Calculated properties

[harmonic transition-state theory on r2SCAN+rVV10//rev-vdW-DF2] the reaction MoO(CH2CHCHCH2)* → MoO* + CH2CHCHCH2* on Mo(110) (remark: the same calculation in rev-vdW-DF2 missed its lab check on barriers): log10 kb (s⁻¹ per site, unit coverages) at 300 °C = 8.1
[harmonic transition-state theory on RPBE//rev-vdW-DF2] reaction Mo(CH3C(CH2)(CH3)N)((CH3)3CN)* → Mo((CH3)3CN)* + CH3C(CH2)(CH3)N* on Si-terminated tetragonal MoSi2(112) (remark: the surface itself rearranges; a much lower path may exist; no saddle, and the path may rise further): log10 kb (s⁻¹ per site, unit coverages) at 300 °C = 1.5
[harmonic transition-state theory on RPBE//rev-vdW-DF2] the reaction SiHOC(CH3)(CHC(CH3)(O))* → acac* + SiH* on Ru(10-15), acac: acetylacetonate (remark: the saddle has no imaginary mode on a rigid slab; a lower path, on which other bonds change too, may exist; the barrier may be far too high, as the path may not begin at the reactant's lowest pose; the saddle is mainly another motion than the bond's breaking): log10 kb (s⁻¹ per site, unit coverages) at 300 °C = -3.4
[harmonic transition-state theory on r2SCAN+rVV10//rev-vdW-DF2] the reaction HCl* → Cl* + H* on Si/Ti-terminated C54-TiSi2(131) (axes a < b < c) (remark: the same calculation in rev-vdW-DF2 missed its lab check on barriers; probably too high; no saddle, as the path falls straight to the products; a reactant or product has no intact minimum): log10 kb (s⁻¹ per site, unit coverages) at 300 °C = 0.4
[harmonic transition-state theory on rev-vdW-DF2] the reaction Mo((CH3)3CN)2(HN(CH3)2)(N(CH3)2)(NH)* → Mo((CH3)3CN)2(N(CH3)2)(NH)* + HN(CH3)2* on Mo/N-terminated β-Mo2N(001) (remark: this method missed its lab check on barriers; the program warned about an electronic state): log10 kb (s⁻¹ per site, unit coverages) at 300 °C = -3.8
[harmonic transition-state theory on r2SCAN+rVV10//rev-vdW-DF2] Rh(CO)4(ads) → Rh(CO)3(ads) + CO(ads) on O-covered Rh(111), initial O coverage 4.0 atoms nm⁻², 1.01 nm² cell (remark: the same calculation in rev-vdW-DF2 missed its lab check on clean surfaces' barriers; the layer rearranges into a higher form than its reference, and a lower one may exist; the search may have missed a lower arrangement of the layer; the slab's lower magnetic state isn't used): log10 kb (s⁻¹ per site, unit coverages) at 300 °C = 6.4
[harmonic transition-state theory on rev-vdW-DF2] reaction Al(acac)* → Al* + acac* on Al-terminated θ-CuAl2(001) precovered with 10.9 O per nm², 1.46 nm² cell, acac: acetylacetonate (remark: this method missed its lab check on clean surfaces' barriers; the surface itself rearranges; the layer has a lower arrangement that the search missed; the saddle has no imaginary mode on a rigid slab; counts from the reactant's rearranged layer; the top may be too high, as its layer is in a higher form than the reactant's; may include a further rebuilding of the surface; the barrier may be too low, as DFT didn't follow the whole path): log10 kb (s⁻¹ per site, unit coverages) at 300 °C = -9.1